## SnTi2Ca2O8(110) surface (C2/m), 10.5 Å film
DFT (PBEsol) results
calculated bandgap energy: 3.07 eV

## InCa4Sb(101) surface (P4/mmm), 4.3 Å film
MS-PBEl results
VBM depth below vacuum: 2.35 eV

## SrPtZn (P63/mmc), (11-20) surface, 8.7 Å film
AM05 results
surface energy: 1.16 J/m^2

## Y2CaO4 (Cmcm), Bi-on-Y substitution (BiY), 1 in 8
DFT (PBEsol) results
calculated largest spacing between adjacent energy levels near the Fermi level: 2.459 eV
calculated E_LUMO − E_HOMO: 2.459 eV

## Na5AsO4Te (P4/nmm)
HSE06 hybrid DFT results
remark: doubtful
directional harmonic mean hole mass ⟨1/mh*⟩⁻¹: 1.735 m_0

## Ba4SnPbBi5 (Pm)
r2SCAN meta-GGA results
formation energy: -0.79 eV atom⁻¹

## Ca2Sr5(001) surface (C2/c), 15.9 Å film
WC results
work function φ: 1.11 eV

## AlGaP2 (P3m1), neutral Al-on-Ga antisite defect (AlGa) (site 3 of 4), 48-atom cell
r2SCAN meta-GGA results
average outward displacement of the defect's nearest neighbors: 0.003 angstrom
displacement d_max of the most displaced host atom: 0.003 angstrom

## Ni2Co2Fe3(11-20) surface (R3m), 6.2 Å film
DFT-LDA results
work function φ: 4.22 eV

## Al3AuNi4 (P4/mmm), neutral Ni-on-Al antisite defect (NiAl) (site 3 of 3), 32-atom cell
r2SCAN meta-GGA results
average outward displacement of the defect's nearest neighbors: 0.027 angstrom
displacement d_max of the most displaced host atom: 0.068 angstrom

## NbZnGa (P4/nmm)
rMS-RPBEl results
N(E) within ~0.2 eV of EF: 0.220 states/eV per atom

## Pb5STe4(110) surface (C2/m), 8.5 Å film
GAM results
remark: doubtful: it includes the strain energy of another functional's geometry
surface energy: 0.18 J/m^2